First-principles data

compound & case & method & remark & work function shift relative to the uncoated surface [eV] \\
\hline
clean Ag(111) & ordered monolayer of the carboxylic acid C5H10O2 (R-COOH → RCOO* + ½ H2, R = butyl), 4.63 molecules per nm², 1 per cell & BEEF-vdW on rev-vdW-DF2 geometries & this kind of calculation missed its lab check; such changes were mostly too negative & -0.25 \\